Calculated properties

With DFT-PBEsol, we obtain for CaMnBiBr [Pmm2] (remark: not the ground state) an avg. Fermi velocity vF of 1.823 10⁵ m/s and a maximum local spin moment of 4.285 Bohr magnetons.

With PBE+D4, we obtain for AuBiO2 [P4mm] an avg. Fermi velocity vF of 2.479 10⁵ m/s.

Calculations on trigonal CoZnO₂ [P3m1] ((0001) in-plane biaxial strain of -1%) with DFT-PBEsol (remark: not the ground state) yield an avg. Fermi velocity vF of 1.331 10⁵ m/s, a spin polarisation near the Fermi level of -53.40 % and a maximum local spin moment of 2.311 Bohr magnetons.

With r2SCAN+D3(BJ), we obtain for tetragonal silver indium oxide [P4/mmm] an avg. Fermi velocity vF of 2.284 10⁵ m/s.

Calculations on Heusler FeCo₂Ge with PW91 yield an avg. Fermi velocity vF of 2.874 10⁵ m/s and a maximum local spin moment of 2.872 Bohr magnetons.

In the lab, Sb (R-3m) shows a Young's modulus of 77.47 GPa. In the lab, Sb (trigonal, R-3m) shows a shear modulus of 20 GPa. Calculations on simple cubic antimony with DFT-PBE yield an avg. Fermi velocity vF of 15.82 10⁵ m/s, a Voigt–Reuss–Hill shear modulus of 22.78 GPa, an E_Hill of 60.21 GPa, a stiffness matrix element C11 of 140.1 GPa, a stiffness matrix element C12 of 14.42 GPa and a stiffness matrix element C44 of 9.67 GPa.

Calculations on rhombohedral TiPd [R-3m] with DFT-r2SCAN yield an avg. Fermi velocity vF of 3.086 10⁵ m/s and a relative energy E_rel vs. the CsCl-type polymorph of 108.5 meV atom⁻¹.

With DFT-PBEsol, we obtain for cubic PtTiSi [F-43m] an avg. Fermi velocity vF of 1.856 10⁵ m/s and a maximum local spin moment of 0.138 Bohr magnetons.